Calculated properties

Task: estimate the r2SCAN+D4 result for the (0001) surface of La4Ir2Cl (space group R-3m).
Answer: ΔE_N* (functional used in this run) -1.14 eV